Calculated properties

Task: estimate the RPBE on r²SCAN geometries result for the three-layer twin on (111) in lead (Fm-3m) (both faces together) (remark: not checked against measurements).
Answer: fault energy 42.1 mJ/m²

Task: estimate the ωB97M-V/SMD//B3LYP-D4 result for Ge–Si oxidation by HO2⁻(aq) in SiGe modeled as the GeH2(SiH3)-SiH3 cluster (2 further explicit waters, etchant at 1 mol/L, multistep oxidation) (remark: this method missed its lab check; the vibrations don't confirm a saddle).
Answer: electronic energy of the first transition state relative to the separated reactants (Si-O forms) -22.4 kJ/mol

Task: estimate the rev-vdW-DF2 result for the O-transfer step from adsorbed CH2C(O)CHC(CH2)O to the Mo(111) surface, CH2C(O)CHC(CH2)O* → CH2CCHC(CH2)O* + O*.
Answer: C-O distance in the transition state (breaking bond) 1.91 Å, magnitude of the transition state's imaginary frequency (rigid slab) 420 cm-1, net Bader charge on the adsorbate in the transition state -2.20 e and zero-point correction to the forward barrier -0.06 eV

Q: What does r²SCAN on PBEsol geometries give for a random distribution of Al on the Nb sublattice of niobium trialuminide (I4/mmm) (D022 structure, 12.0 per 100 lattice sites, or 48% of the Nb sites) (remark: a cell changed shape, which a film might not allow)?
A: The density of states at the Fermi level is 0.34 states/(eV atom).

Task: estimate the transition-state theory on ωB97M-V//r²SCAN+rVV10 result for the reaction O-H* + Hf(MeCp)2Me(OMe) → O-Hf(MeCp)2(OMe)* + CH4 (Hf(MeCp)2Me(OMe) = methoxo(methyl)bis(methylcyclopentadienyl)hafnium) at a full inhibitor layer of bis(dimethylamino)dimethylsilane (bound by SiMe2(NMe2)2 + H* → SiC4H12N* + C2H7N; 1.7 per nm²), less one molecule per cell, on non-crystalline HfO2 with 6.7 surface OH groups per square nanometer (1.19 nm² cell, gas at 10 Pa) (remark: not checked against measurements; a spectator ligand has slipped on or left its metal; one patch of a glass that a learned potential made; with estimated vibrations).
Answer: log10 of the rate constant of the reaction from the adsorbed state in s⁻¹ (250 °C) -7.6

Task: estimate the r2SCAN result for Pca2₁ ZrO2 with 6.25% Y on cation sites and 3.12% F on anion sites (stress-free, one quasi-random Zr30Y2O62F2 cell, uniform polarization reversal with the polar and spacer layers swapping roles) (remark: not checked against measurements).
Answer: switching barrier 54.6 meV per formula unit, energy of the reversed state relative to the start, with the dopants left in place 34.1 meV per formula unit and spontaneous polarization (half the charge switched along c) 48.4 μC/cm²

Q: What does harmonic transition-state theory on r²SCAN+rVV10//rev-vdW-DF2 give for the surface reaction CHCHCHCCCHO(ads) + O(ads) → CHCHCHCCCO(ads) + OH(ads) on Ru(10-11) (remark: the same calculation in rev-vdW-DF2 missed its lab check on barriers)?
A: The log10 of the forward rate constant in s⁻¹ (200 °C, per site at unit coverages) is -6.3, the log10 of the forward rate constant in s⁻¹ (300 °C, per site at unit coverages) is -2.9, the log10 of the forward rate constant in s⁻¹ (400 °C, per site at unit coverages) is -0.5 and the log10 of the backward rate constant in s⁻¹ (300 °C, per site at unit coverages) is 1.2.

Q: What does HSE06 ΔSCF on r²SCAN+rVV10 geometries give for a C atom (in C8H26N4Zr; bonded to 3 H and N; one of 8 alike) of reacted Zr(NMe2)4 (turned into C8H26N4Zr (with H2 from the slab, on O)) on OH-terminated 4H-SiC(0001) (one OH per surface Si atom) (coverage 1.02 per nm²) (remark: not checked against measurements; an idealized termination; other products may be lower)?
A: The core-level C 1s binding-energy shift (relative to C bonded to 3 H and N in gaseous Zr(NMe2)4) is -0.58 eV.

Q: What does RPBE//rev-vdW-DF2 give for the reaction W((CH3)3CN)2(N(CH3)2)2* + O* → W(CH3C(CH2)(CH3)N)((CH3)3CN)(N(CH3)2)2* + OH* on W(110)?
A: The activation barrier from the separately adsorbed reactants is 1.65 eV.

Q: What does harmonic transition-state theory on rev-vdW-DF2 give for IrCl* + H* -> Ir* + HCl* on iridium(111) (remark: this method missed its lab check on barriers; only an estimate, as no saddle converged)?
A: The log10 of the forward rate constant in s⁻¹ (200 °C, per site at unit coverages) is -8.3, the log10 of the forward rate constant in s⁻¹ (300 °C, per site at unit coverages) is -4.4, the log10 of the forward rate constant in s⁻¹ (400 °C, per site at unit coverages) is -1.7 and the log10 of the backward rate constant in s⁻¹ (300 °C, per site at unit coverages) is 12.4.

Q: What does r2SCAN give for the (41-54) twin boundary in WC-type MoP?
A: The shortest Mo-Mo distance is 2.82 Å, the shortest Mo-P distance is 2.34 Å and the shortest P-P distance is 2.22 Å.

Q: What does DD-PBE0 on HSE06 geometries give for a vacancy on the magnesium sublattice neighboring hydrogen at an interstitial site in B1 magnesium oxide (charge +1, spin 1, about Cs symmetry, nucleus: H with 1 O at 0.98 Å, part of the defect, 3.14 Å from the atom with the most spin) (remark: HSE06, which gave the structure, may spread the hole too far)?
A: The isotropic ¹H hyperfine coupling a is 0.25 MHz, the axial ¹H hyperfine coupling b (A∥ = a + 2b) is 2.30 MHz and the net spin on the atom (in its Voronoi cell) is -0.003 electrons.